Zr2GaN (space group P63/mmc); vdW-DF; density of states within about 0.4 eV of the Fermi level: 0.363 states/eV per atom
NbCo3Ni3Al (space group Amm2), neutral Co vacancy (site 2 of 2), 32-atom cell; PBEsol; density of states within about 0.4 eV of the Fermi level: 1.045 states/eV per atom; spin polarisation near the Fermi level: -32.39 %; net spin moment of the cell: 8.927 μB; largest spin moment on one atom: 0.888 μB
Hf$_3$Co$_2$Si$_4$ (space group C2/m); rMS-RPBEl; density of states within about 0.4 eV of the Fermi level: 0.546 states/eV per atom
Al$_4$GaAg$_3$Ba$_2$ (space group P$\bar{4}$m2); HSE06; density of states within about 0.4 eV of the Fermi level: 0.484 states/eV per atom; shear modulus (Hill average): 23.58 GPa; Young's modulus (Hill average): 61.53 GPa; elastic constant C11: 93.87 GPa; elastic constant C12: 22.70 GPa; elastic constant C13: 42.97 GPa